r2SCAN+rVV10 gives PtTe5 (P2/m) an incompressibility of 42 GPa.
DFT-r2SCAN gives Hf3Zr3Os4Cd3 (I4mm) a heat of formation of -0.5 eV per atom.
DFT-HSE06 predicts that BaTi₂O₅ (C2) has a total magnetic moment per atom of 0.0 μB/atom.
DFT-r2SCAN gives ZnMnTeO₆ (P312) a density of 5.93 g/cm³, a formation energy ΔEcp relative to the most competing phases of -9 meV per atom and a cohesive energy (E_coh) of 4.18 eV per atom.